First-principles data

When Zr2CN in Fd-3m is calculated with DFT-LDA (remark: doubtful: it includes the strain energy of another functional's geometry), the ΔH_f is -1.60 eV per atom.
We ran GGA-PBEsol on Lu2Si2O7 in C2/m and found that its electron band mass is 0.45 m₀.
We ran HSE06@PBE on Ba4HfZr3O12 in #229 (biaxially strained by -2% in the (001) plane) and found that its computed bandgap is 5.13 eV.
We ran SevenNet-l3i5+D3(BJ) (machine-learned potential) on HfS3 in #11 (biaxially strained by +1.5% in the (001) plane) and found that its strain energy per atom is 2.760 meV/atom and its mean in-plane stress σ_∥ (positive = tensile) is 1.442 GPa.
When Li2HfMoO6 in R3 is calculated with GGA-PBEsol, the average volume per atom is 10.5 Å³ per atom.
When hexagonal WC (biaxially strained by -0.5% in the (0001) plane) is calculated with GGA-PBE, the unit-cell parameter a is 2.910 Å, the c lattice constant is 2.855 Å, the mass density is 15.54 g/cm^3, the average nearest-neighbor distance ⟨d_NN⟩ is 2.204 Å, the shortest bond length from W to its first coordination sphere is 2.204 Å and the longest W bond length in the first coordination shell is 2.204 Å. Measurements on unstrained WC (hexagonal, P-6m2) find a = 2.9, c = 2.83 Å and a density of 15.72 g/cm³.
We ran SevenNet-0 (machine-learned potential) on Ni3B in #167 and found that its Hill-averaged shear modulus G_H is 39.98 GPa, its Young's modulus (Voigt–Reuss–Hill average) is 111.8 GPa, its elastic stiffness c11 is 235.7 GPa, its elastic stiffness c12 is 164.3 GPa, its elastic stiffness c13 is 154.4 GPa and its elastic stiffness c33 is 236.7 GPa.
When AgGaSeTe in #156 is calculated with PBE+D3(BJ), the ΔH_f is 0.02 eV per atom.